Computed values

| crystal | case | theory | remark | result |
|---|---|---|---|---|
| (100)-oriented Si₀.₅Ge₀.₅ with a 2×1 surface whose dimer atoms each carry one Cl | etch step (*Ge)SiCl3 → *GeCl + SiCl2(g) (SiCl2 leaving; once the site has reacted with 2 Cl2), at the Si that starts bonded to Cl at 2.07, Cl at 2.07, Cl at 2.08, Cl at 2.69 and Ge at 2.55 Å, whose 2.07 Å bond breaks, whose 2.55 Å bond breaks, 1.22 nm² cell | r²SCAN+rVV10 | includes the strain of a crowded layer; its k-points omit Γ, so the gap may be too wide; may include the relief of strain in an etched pit; one random arrangement of the alloy; other bonds change too | vacuum-aligned highest occupied level of the product slab, free of gaseous products -6.45 eV; vacuum-referenced energy of the slab's lowest unoccupied state after reaction and desorption of any volatile product -4.91 eV |
| amorphous Si2N2O with 1.7 NH2, 3.4 OH and 3.4 NH per nm² | etch step (*NH)2(*O)Si(OH) + HF(g) + NH3(g) → (*NH)2(*O)SiF + H2O(g) + NH3(g) (HF replacing OH, with NH3 as the proton's relay), at the Si that starts bonded to O at 1.62, O at 1.66, N at 1.70 and N at 1.73 Å, whose 1.62 Å bond breaks, 1.18 nm² cell | r²SCAN+rVV10 | its edge-sharing tetrahedra may be unusually reactive; one patch of a glass that a learned potential made; one site of one small amorphous model; the surface is metastable, as it has a lower form | vacuum-aligned highest occupied level of the product slab, free of gaseous products -5.53 eV; vacuum-referenced energy of the slab's lowest unoccupied state after reaction and desorption of any volatile product -1.09 eV; Δμ⊥ per cell (outward positive, post-step minus pre-step surface, any gas product gone) 0.03 e Å |
| amorphous SiO2 with 4.1 OH per nm² | inhibitor layer of isopropanol (bound by iPrOH → C3H7O* + H*, opening a bond of the surface), 1.45 nm² cell, 0.7 molecules per nm² | r²SCAN+rVV10 | one patch of a glass that a learned potential made; sensitive to the site; the slab has a lower form; this layer may not form | slab highest occupied molecular orbital (HOMO) energy, E − E_vac -7.82 eV; lowest unoccupied level of the slab relative to vacuum -1.45 eV |
| β-phase Si₃N₄ (0001) surface functionalized with NH₂ at 6.0 groups/nm² and NH at 6.0 groups/nm² | etch step (*N)ZrF3 + HF(g) → *NH + ZrF4(g) (HF breaking the last Zr-N back bond; once the site has reacted with 2 HF; Zr in place of the reacting Si atom; the site also has a dative bond to *NH2), computational cell spanning 1.50 nm² in the surface plane | r²SCAN+rVV10 | - | HOMO level of the slab before the etch step (E_vac = 0) -5.08 eV; lowest unoccupied level of the slab relative to the vacuum level before reaction -1.20 eV; Δμz per cell (TS − initial surface, z pointing out of the surface) -0.34 e Å |